Computed values

LuAgSn [P6$_{3}$mc, No. 186], r2SCAN-relaxed structure
functional: PBEsol
(ρ₀λ)_a, constant mean free path: 42.9 ×10⁻¹⁶ Ω m²
(ρ₀λ)_c, constant mean free path: 97.9 ×10⁻¹⁶ Ω m²
ρλ product (constant mean free path, from the direction-averaged conductivity): 52.8 ×10⁻¹⁶ Ω m²